Q: What does r²SCAN+rVV10 give for the reaction Ge-S + HCl → Ge-Cl + H-S of one molecule with one Ge-S bond in GeS₂ in the amorphous state (local environment of one typical 2.21 Å bond before the molecule approaches: 4 S around the attacked Ge, 2 Ge around the departing S, with a 98° bond angle at the latter) (remark: a learned potential made the glass)?
A: The net charge on the attacked Ge by Bader partitioning is 1.34 e and the Bader charge on the leaving S atom is -0.70 e.